Computed values

Within r²SCAN+SOC, the AgPSe (100) surface (Pnma) (film thickness 18.4 Å) is found to have a density of states within about 0.2 eV of the Fermi level of 0.133 states/eV per atom.
the FeRh5Ga4 (110) surface (P4/mmm) (film thickness 4.2 Å) was studied in r²SCAN+rVV10, where its density of states within about 0.2 eV of the Fermi level equals 0.582 states/eV per atom and its largest spin moment on one atom equals 3.458 μB.
Within HSE12s+SOC, the ReO3 (10-10) surface (P6/mmm) (film thickness 15.4 Å) is found to have a density of states within about 0.2 eV of the Fermi level of 0.173 states/eV per atom.
The (11-20) surface of V2ZnN (R-3m) (8.6 Å film) was studied in HSE, where its density of states within about 0.2 eV of the Fermi level equals 0.440 states/eV per atom.